Simulation summary

PtSn₃S₇Se (space group P3m1) by r2SCAN+rVV10 → average electron effective mass 0.49 mₑ
In₄AlPAs₄ (space group Cm), biaxial ε_∥ = -2%, (010) plane by DFT-PBEsol (remark: doubtful: the gap is so narrow that the bands may be inverted) → average electron effective mass 0.03 mₑ
Sn4S7Se (space group P3m1), +1.5% uniaxial strain along [0001] by PBEsol+D3(BJ) → average electron effective mass 0.34 mₑ
AgZn₂GaS₄ (space group Pmn2₁), same cell size and shape as AgCd₂GaS₄ by DFT-PBEsol → average electron effective mass 0.13 mₑ